{"compound": "Hf4ZrTiS2Se10", "space_group": "P1, triclinic", "method": "HSE06+D3", "energy of mixing from Hf2TiSSe5 and Hf2ZrSSe5 in the Cm structure [meV/atom]": 2.077}